Computed values

PET-OMat-S (machine-learned potential) predicts that In substituting for Si (4-fold site) in CoNiSi4 (space group R-3m) (1 in 16) has a substitution energy E<sub>sub</sub> of 1.36 eV.
PBEsol predicts that a (100) slab of HgTe (space group I-4m2, no. 119) (14.7 Å film) has a D(E) averaged from about 0.2 eV below to about 0.2 eV above E<sub>F</sub> of 0.363 states/eV per atom.
PBEsol predicts that the (10-10) surface of WN (space group P63mc) (5.0 Å film) has a mean NN distance of 1.913 angstrom, a separation of the film's two opposite outermost atomic planes of 3.473 angstrom and a separation of the closest pair of atoms of 1.913 angstrom.
HSE06@PBE gives PbSnO<sub>2</sub> (space group P2<sub>1</sub>/m, no. 11) a calculated lowest direct bandgap of 2.747 eV.
PBE predicts that a (001) slab of fcc Ni (3.5 Å film) has a D(E) averaged from about 0.2 eV below to about 0.2 eV above E<sub>F</sub> of 1.725 states/eV per atom, a DOS spin polarization near E<sub>F</sub> of -78.34 % and a highest spin magnetic moment among all atomic sites of 0.774 Bohr magnetons.
PBE gives a (010) slab of Pd<sub>2</sub>Ga (space group Pnma, no. 62) (6.2 Å film) a WF of 4.65 eV.
TPSS gives Sc<sub>2</sub>AlIn<sub>3</sub>N<sub>6</sub> (space group P2/m, no. 10) (remark: doubtful) an orientationally averaged effective hole mass (harmonic average) of 0.660 m0.
MACE-MPA-0 (machine-learned potential) predicts that orthorhombic InAlGa₂Sb₄ (space group Pmm2) has a longitudinal acoustic velocity (polycrystalline average) of 3.902 km s⁻¹, a polycrystalline transverse sound velocity of 2.125 km s⁻¹ and a Debye temperature from elastic wave velocities of 224.0 K.
PBE predicts that a neutral Al vacancy in NiAl (space group R-3m) (under +1.6% of biaxial strain in the (0001) plane ({111} on the underlying cubic axes), 32-atom cell) has a D(E) averaged from about 0.4 eV below to about 0.4 eV above E<sub>F</sub> of 0.556 states/eV per atom.
r2SCAN predicts that TiVS<sub>2</sub>Se<sub>2</sub> (space group P3m1, no. 156) has a D(E) averaged from about 0.4 eV below to about 0.4 eV above E<sub>F</sub> of 0.228 states/eV per atom, a DOS spin polarization near E<sub>F</sub> of 2.36 % and a highest spin magnetic moment among all atomic sites of 1.057 Bohr magnetons.
PBEsol predicts that a (100) slab of HgGeSe<sub>2</sub> (space group Pmn2<sub>1</sub>, no. 31) (7.8 Å film) has an electron affinity (EA) of 5.00 eV.
As measured, Mo (Im-3m) has a mean surface energy of 1.96 J/m² (solid at melting point). PW91 gives a (110) slab of bcc Mo (20.1 Å film) (remark: doubtful: it includes the strain energy of another functional's geometry) a γ<sub>surf</sub> of 2.88 J/m^2.
LDA predicts that a film, in (100) orientation, of RuNi (about 8 Å thick ({111} on the underlying cubic axes), with Co for the outermost Ni) (remark: doubtful) has a magnetic moment of 0.36 Bohr magnetons per atom.
PBEsol predicts that a (11-20) slab of Pb<sub>3</sub>S<sub>2</sub>Se (space group P-3m1, no. 164) (4.2 Å film) has a γ<sub>surf</sub> of 0.27 J/m^2.
PBE predicts that the (11-20) surface of LiCoO2 (space group P63mc) (4.3 Å film) has a γ<sub>surf</sub> of 1.91 J/m^2.
PBEsol gives NbAsP (space group C2/m, no. 12) a D(E) averaged from about 0.2 eV below to about 0.2 eV above E<sub>F</sub> of 0.128 states/eV per atom.
PBEsol gives the Ge<sub>P</sub> defect in In<sub>3</sub>PAs<sub>2</sub> (space group Pmm2, no. 25) (1 in 4) a substitution energy E<sub>sub</sub> of 1.19 eV.
MACE-MPA-0 (machine-learned potential) predicts that the (11-20) surface of RbYS2 (space group R-3m) (8.2 Å film) has a γ<sub>surf</sub> of 0.56 J/m^2.
r2SCAN predicts that the V<sub>S</sub><sup>0</sup> defect (site 5 of 6) in MgHg<sub>2</sub>Zn<sub>3</sub>S<sub>6</sub> (space group Cm, no. 8) (24-atom cell) has a calculated largest gap near E<sub>F</sub> of 1.548 eV and a calculated HOMO-LUMO energy gap ΔE<sub>HL</sub> of 1.548 eV.
GFN1-xTB (tight binding) gives TiMo2TaS8 (space group Pmm2) a D(E) averaged from about 0.4 eV below to about 0.4 eV above E<sub>F</sub> of 0.597 states/eV per atom.
Experimentally, GeTe (R3m) has an electron affinity of 4.2 eV (2e+20 carriers per cm³, from Al-Al2O3-GeTe junction, tunnelling). LDA gives the (11-20) surface of α-GeTe (space group R3m) (6.3 Å film) an electron affinity (EA) of 4.65 eV.
PET-MAD-S 1.6 (machine-learned potential) gives Nb<sub>3</sub>Au<sub>2</sub> (space group I4/mmm, no. 139) an enthalpy of formation of -0.18 eV atom⁻¹.
PBE predicts that ZnCd3O4 (space group Pm-3m) has a density ρ of 7.548 g/cc, a mean NN distance of 2.341 angstrom, a unit-cell parameter a of 4.682 angstrom, a Cd–neighbour distance averaged over the 6 closest atoms of 2.341 angstrom and a Zn–neighbour distance averaged over the 6 closest atoms of 2.341 angstrom.
PBEsol predicts that ordered Zr<sub>0.5</sub>Ti<sub>0.5</sub>Si (space group P2<sub>1</sub>/m, no. 11) has an enthalpy of formation of -0.91 eV atom⁻¹.